Calculated properties

amorphous InGaZnO4 (cooled at 270 K/ps), O atom (neighbours Zn at 1.96 Å (which has 4 O), Zn at 2.04 Å (4 O), In at 2.14 Å (5 O), In at 2.31 Å (4 O); 5.13 Å from the defect) at an O vacancy holding one H (charge 0; as H on metal; the missing O was bonded to 2 In and 1 Ga; nearest metals Ga at 1.7 Å, In at 2.3 Å, In at 3.3 Å, Ga at 3.5 Å and Zn at 3.7 Å) / DFT (r2SCAN) (remark: not checked against measurements; a learned potential made the glass; this form is never the stable one in HSE06) / ¹⁷O isotropic hyperfine coupling constant -83.0 MHz / oxygen-17 principal hyperfine parameter A of smallest magnitude -70.0 MHz / ¹⁷O HFC tensor principal value of intermediate magnitude -70.0 MHz / largest-magnitude principal value of the ¹⁷O hyperfine tensor -109 MHz